First-principles data

1. barium monofluoride (BaF) (I-43m): r²SCAN distance between the nearest barium and fluorine atoms 2.61 angstrom
2. AuCr2HS4 (P-6m2), 197Au Mössbauer spectroscopy: r²SCAN Au Mössbauer ΔE_Q -5.03 mm/s, principal EFG component V_zz at the Au site -47.4 ×10²¹ V/m², η of the EFG at Au 0.00
3. pabstite (BaSnSi3O9), neutral vacancy on the silicon sublattice (V_Si), under silicon-rich conditions: r²SCAN ΔE_f without atomic relaxation 16.15 eV, total moment difference (final − initial) 2 μ_B
4. alpha-GeTe (R3m): RPBE elastic stiffness constant C33 20.5 GPa, elastic stiffness constant C44 16.9 GPa, elastic stiffness constant C66 28.6 GPa
5. In0.25Al0.75N/Al0.3125Ga0.6875N on GaN(10−10): HSE06 with spin–orbit coupling (remark: this method failed a lab check: barrier for holes) valence band discontinuity ΔE_v (positive if higher in In0.25Al0.75N) -0.131 eV
6. Fe2Rh3Cu (P-3m1): r2SCAN with spin–orbit coupling MAE/V -0.072 MJ/m³, MAE -0.018 meV per magnetic atom
7. VCrRu (P4/nmm): r2SCAN with spin–orbit coupling m_orb(Cr) for M ∥ c -0.007 μ_B, m_orb(Ru) for M ∥ c 0.021 μ_B, orbital moment of Cr for a-axis magnetisation -0.003 μ_B, orbital moment of Ru for a-axis magnetisation 0.020 μ_B
8. HgGaCl3 (P21): r2SCAN+rVV10 principal EFG component V_zz at the Hg site -36.4 ×10²¹ V/m², η of the EFG at Hg 0.28, magnitude of C_Q(Hg) 340 MHz, highest nuclear quadrupole resonance frequency of mercury 172 MHz
9. VCrRh2 (P4/mmm): r2SCAN with spin–orbit coupling MAE/V 0.0019 MJ/m³, MAE 0.0006 meV per magnetic atom, spin-only saturation magnetization μ₀M_s 0.12 T
10. CoNi5 (Amm2): r2SCAN with spin–orbit coupling Co orbital moment for magnetization along the b axis 0.074 μ_B
11. FeNi14Si (P4/mmm): r2SCAN with spin–orbit coupling m_orb(Fe) for M ∥ c 0.051 μ_B, m_orb(Si) for M ∥ c -0.002 μ_B, orbital moment of Fe for a-axis magnetisation 0.050 μ_B, orbital moment of Si for a-axis magnetisation -0.002 μ_B
12. La2Y3Ir2 (C2/m), 193Ir Mössbauer spectroscopy: r²SCAN Ir Mössbauer ΔE_Q -4.02 mm/s, principal EFG component V_zz at the Ir site -23.7 ×10²¹ V/m², η of the EFG at Ir 0.80
13. Ag3InAl2Se6 (I-4): r2SCAN with spin–orbit coupling (remark: The undoped crystal's own electrons and holes change the coefficient by 10 μV/K or more up to 10¹⁸ per cm³ at 900 K, and the second set's often at heavier doping and lower temperature too. Those values hang on the gap, and on giving electrons and holes the same relaxation time. r2SCAN usually makes a gap too narrow. HSE06 gives these bands a gap of 1.75 eV) equilibrium electron-hole pair density of the undoped crystal at 600 K 1.8e+14 cm⁻³
14. RbBe2F5 (C2): r²SCAN rms displacement of F along the a axis at 298 K 0.140 angstrom, rms displacement u_rms of F along [010] at T = 298 K 0.149 angstrom, rms thermal displacement of F atoms parallel to c at 298 K 0.166 angstrom
15. Ca4TaN4 (P-1): HSE06 calculated bandgap energy 0.96 eV
16. beta-NaFeO2-type lithium indium diselenide: r2SCAN+rVV10 and r2SCAN h⁺ polaron eff. mass 1.5 m₀